Computed values

compound & space group & method & remark & enthalpy of formation [eV atom⁻¹] \\
\hline
monoclinic Ti$_2$TaAl$_9$ & C2/m & GGA-PBEsol & - & -0.39 \\
monoclinic ScPb$_2$BiO$_6$ & P2$_1$/c & N12 & doubtful: it includes the strain energy of another functional's geometry & -1.60 \\
Mg3LaAl8 & P3m1 & SG4 & - & -0.14 \\
Pb4SnTe5 & Immm & SevenNet-l3i5 (machine-learned potential) & - & -0.39 \\
rhombohedral CsK$_4$CuBi$_2$ & R$\bar{3}$m & HSE06 & - & -0.38 \\
Hf4AuGeN2 & P-6m2 & MACE-MPA-0 (machine-learned potential) & - & -1.13 \\
monoclinic Ta$_2$W$_5$ & C2/m & PET-OMAD-S (machine-learned potential) & - & -0.07 \\
tetragonal La$_2$Y$_6$Ag$_3$Au & I4mm & r²SCAN & - & -0.31 \\